Calculations on Zn2MgS2Se [No. 156] with DFT-PBE yield a softest optical mode frequency at q = 0 (negative if unstable) of 58.28 1/cm, an average high-frequency dielectric constant of 5.636 and a polarization-averaged long-wavelength refractive index of 2.374.
Calculations on SnZnTi2 [No. 47] with DFT-PBE yield a softest optical mode frequency at q = 0 (negative if unstable) of 103.8 1/cm.
Calculations on Li2MnO2 [P-3m1] (+0.5% uniaxial strain along [0001]) with SevenNet-l3i5 (machine-learned potential) yield a softest optical mode frequency at q = 0 (negative if unstable) of 191.7 1/cm.
Calculations on Sn2GeSi [No. 160] (pressurized to 1 GPa) with DFT-PBEsol yield a softest optical mode frequency at q = 0 (negative if unstable) of 43.72 1/cm.
Calculations on MoSi2-type CuHf2 (lattice parameters set to Hf2Pd values) with DFT-PBE yield a softest optical mode frequency at q = 0 (negative if unstable) of 110.2 1/cm.
With PBEsol+D3, we obtain for wurtzite GaSb (sheared by +3.38% between the [1-100] and [11-20] axes) a softest optical mode frequency at q = 0 (negative if unstable) of 33.38 1/cm.
Calculations on CuPt-type GaInP2 with PBE+D3(BJ) yield a softest optical mode frequency at q = 0 (negative if unstable) of 60.10 1/cm.
Calculations on WHf [No. 221] ((110) in-plane biaxial strain of +0.8%) with DFT-PBEsol yield a softest optical mode frequency at q = 0 (negative if unstable) of 155.1 1/cm.